DFT results

Task: estimate the PW91 result for PbAg (space group No. 123) (remark: doubtful: it includes the strain energy of another functional's geometry).
Answer: enthalpy of mixing ΔH_mix with respect to pure Fm-3m lead and Fm-3m silver 98.07 meV atom⁻¹

Task: estimate the PET-OMAD-S (machine-learned potential) result for AgPb3 (space group Pm-3m) (remark: doubtful: the cell and its end members may not have kept one structure).
Answer: enthalpy of mixing ΔH_mix with respect to pure Fm-3m lead and Fm-3m silver 120.9 meV atom⁻¹